Computed values

Q: What does r2SCANh give for KLaCr2O8 in P21/c?
A: The calculated band gap is 3.86 eV.

Task: estimate the r²SCAN result for the (001) surface of CaAg2Bi2 in P4/nmm.
Answer: adsorption energy of whole NH3 in r2SCAN -0.37 eV